CN3Zr6 (R3), -1.5% biaxial strain in the (0001) plane / PET-MAD-S 1.6 (machine-learned potential) / energy relative to the unstrained cell 7.499 meV/atom / mean in-plane stress, positive in tension -5.557 GPa
MoSTe3Ti (P3m1), -2.25% uniaxial strain along [0001], other dimensions held / rev-vdW-DF2 / energy relative to the unstrained cell 1.897 meV/atom / uniaxial stress, positive in tension -1.086 GPa
N3Ta2V (P-6), +1.6% uniaxial strain along [1-100], other dimensions held / PET-OMAD-S (machine-learned potential) / energy relative to the unstrained cell 4.222 meV/atom / uniaxial stress, positive in tension 7.699 GPa
ZrWAl6 (C2/m), +2% biaxial strain in the (001) plane / SevenNet-l3i5 (machine-learned potential) / energy relative to the unstrained cell 4.766 meV/atom / mean in-plane stress, positive in tension 2.344 GPa
ordered PbS0.5Se0.5 (P4/mmm), +3% uniaxial strain along [001] / PBEsol / energy relative to the unstrained cell 9.061 meV/atom / uniaxial stress, positive in tension 3.463 GPa
beta-carborundum, +3% uniaxial strain along [110] / MEAM (force field) / energy relative to the unstrained cell 9.430 meV/atom / uniaxial stress, positive in tension 9.727 GPa
orthorhombic Sr2Si (Pnma), +0.75% biaxial strain in the (010) plane / PBE / energy relative to the unstrained cell 0.355 meV/atom / mean in-plane stress, positive in tension 0.385 GPa
Hg6S2SeTe3 (Cm), -1% biaxial strain in the (001) plane / MACE-MPA-0+D3(BJ) (machine-learned potential) / energy relative to the unstrained cell 0.808 meV/atom / mean in-plane stress, positive in tension -0.416 GPa
Bi2Cl8S2Zn3 (C2/m), -1% biaxial strain in the (001) plane / MACE-MPA-0+D3(BJ) (machine-learned potential) / energy relative to the unstrained cell 1.072 meV/atom / mean in-plane stress, positive in tension -0.736 GPa
CNTiV (P4/mmm), -1% uniaxial strain along [001] / PET-OMAD-S (machine-learned potential) / energy relative to the unstrained cell 1.647 meV/atom / uniaxial stress, positive in tension -5.992 GPa
NbO8Ti3 (Immm), -1.5% biaxial strain in the (001) plane, other dimensions held / PBEsol / energy relative to the unstrained cell 10.24 meV/atom / mean in-plane stress, positive in tension -10.20 GPa
alpha-gallium sesquioxide, +1.5% biaxial strain in the (0001) plane / GFN1-xTB (tight binding) / energy relative to the unstrained cell 4.288 meV/atom / mean in-plane stress, positive in tension 4.266 GPa
NiAs-type MoN (P63/mmc), +2.25% uniaxial strain along [0001] / PBE (remark: doubtful) / energy relative to the unstrained cell 9.811 meV/atom
N2OTi2 (Cc), -2.4% biaxial strain in the (001) plane / PET-OMat-S (machine-learned potential) / energy relative to the unstrained cell 17.80 meV/atom / mean in-plane stress, positive in tension -11.53 GPa
cubic perovskite barium metatitanate, +1.2% biaxial strain in the (001) plane / rigid-ion Morse (force field) / energy relative to the unstrained cell 2.304 meV/atom / mean in-plane stress, positive in tension 2.361 GPa
ordered Sn0.5Ge0.5 (P63mc), -2.4% uniaxial strain along [0001] / GFN1-xTB (tight binding) / energy relative to the unstrained cell 4.778 meV/atom / uniaxial stress, positive in tension -2.208 GPa